Simulation summary

Within harmonic transition-state theory on rev-vdW-DF2, the reaction Ti(CH3CH(CH3)O)4* → Ti(CH3CH(CH3)O)3(CH3C(CH3)O)* + H* on Si-terminated C54-TiSi2(111) precovered with 13.2 H per nm² (1.82 nm² cell) (remark: this method missed its lab check on clean surfaces' barriers; the layer has a lower arrangement that the search missed; the surface itself rearranges; the layer rearranges into a higher form than its reference, and a lower one may exist; the search may have missed a lower arrangement of the layer; may include a further rebuilding of the surface; may be too fast, as any rise to the separated fragments isn't counted) is found to have a common logarithm of the reaction probability per surface collision from the gas phase at 300 °C, layer blocking not included of -5.2.

Within harmonic transition-state theory on rev-vdW-DF2, the reaction Cu(hfac)(cod)* → Cu(cod)* + hfac* on Al-terminated θ-CuAl2(001) precovered with 1.6 hfac per nm² (1.83 nm² cell, cod: 1,5-cyclooctadiene, hfac: hexafluoroacetylacetonate) (remark: this method missed its lab check on clean surfaces' barriers; the barrier may be far too high, as the path may not begin at the reactant's lowest pose; the surface itself rearranges; the layer rearranges into a higher form than its reference, and a lower one may exist; may be too fast, as any rise to the separated fragments isn't counted) is found to have a common logarithm of the reaction probability per surface collision from the gas phase at 300 °C, layer blocking not included of 0.0.